| formula | case | functional | remark | result |
|---|---|---|---|---|
| indium arsenide | indium-site chromium, charge +1, 2 unpaired electrons | GGA-PBEsol | the host's gap nearly or wholly closes in this functional; sensitive to a small gap between the defect's levels | diagonal element of the isotropic on-site force-constant matrix of Cr 10.6 eV/Å² |
| sapphire (alumina) | aluminum-site chromium, charge -1, 4 unpaired electrons | r²SCAN | - | on-site force constant of Cr along the softest direction 15.1 eV/Å²; Cr self-force constant in the principal direction of intermediate stiffness 19.6 eV/Å²; on-site force constant of Cr along the stiffest direction 22.2 eV/Å² |
| zinc-blende silicon carbide | carbon-site chromium, charge +2, 2 unpaired electrons, Cr relaxed off the site, like an interstitial beside a vacancy | r²SCAN | rough, as a distortion around the defect is nearly unstable; the force constants are rough | on-site force constant of Cr along the softest direction 12.6 eV/Å²; Cr self-force constant in the principal direction of intermediate stiffness 26.6 eV/Å²; on-site force constant of Cr along the stiffest direction 29.3 eV/Å² |